r2SCAN run on cubic ScNiZnAl (F-43m, #216) finished: states at the Fermi level = 0.44 per eV per atom
r2SCAN run on orthorhombic Nb3Rh3Pd2 (Immm, #71) finished: states at the Fermi level = 0.69 per eV per atom
r2SCAN run on trigonal LaMgPd2P2 (P-3m1, #164) finished: states at the Fermi level = 0.35 per eV per atom
r2SCAN run on monoclinic CuAu3Zn6 (P21/m, #11) finished: states at the Fermi level = 0.23 per eV per atom